Calculated properties

When Ga₃Hf₂ [I4/mmm] is calculated with r2SCAN meta-GGA, the density is 10.59 g/cm³, the energy above competing phases is 261 meV/atom, the cohesive energy is 4.58 eV/atom and the states at Fermi level is 0.67 per eV per atom. When YSrLiS₃ [C2/m] is calculated with r2SCAN meta-GGA, the net magnetic moment is 0.00 μB/atom.